| Compound | Space group | Case | Theory | Remark | ²⁹Si a_iso [MHz] | ²⁹Si dipolar hyperfine coupling T (A∥ = a_iso + 2T) [MHz] |
|---|---|---|---|---|---|---|
| beta-Si3N4 | P63/m | Mg on Si's site next to interstitial H, charge 0, spin 1/2, about Cs symmetry, nucleus: Si with 4 N at 1.72 to 1.74 Å, 1.74 Å from the atom with the most spin | DFT-HSE06 | the isotropic part lacks core polarization | 27.4 | -0.22 |